Simulation summary

Formula & Space group & System & Functional & Remark & Result \\
\hline
HfO$_{2}$ in the tetragonal P42/nmc structure with Gd replacing 3.12% of the cations and F replacing 1.56% of the anions & - & stress-free, one quasi-random Hf31GdO63F cell & r²SCAN+rVV10 & - & crystallographic density 10.490 g/cm³ \\
wurtzite Al$_{0.75}$Sc$_{0.25}$N containing 16.7 at.% yttrium relative to total cations & - & (0001) film at +3% biaxial strain, one quasi-random Al28Sc12Y8N48 cell & r²SCAN+rVV10 & - & crystallographic density 3.704 g/cm³; effective polar phonon frequency (⊥ c) 528 cm⁻¹; effective polar-mode frequency along the c-axis 401 cm⁻¹ \\
monoclinic P21/c Hf$_{0.5}$Zr$_{0.5}$O$_{2}$ & - & stress-free, one quasi-random Hf16Zr16O64 cell & r²SCAN+rVV10 & - & crystallographic density 8.000 g/cm³; effective frequency of the polar phonons 348 cm⁻¹ \\
Si$_{2}$Ti & Fddd & randomly distributed O interstitials, 2.9 per 100 lattice sites & PBEsol & the interstitials may not be on their most stable site & volumetric mass density 4.16 g/cm³; ΔV/V$_{0}$ vs. the defect-free crystal with equal site count (uncertainty ≥ 0.5 percentage points) 1.9 % \\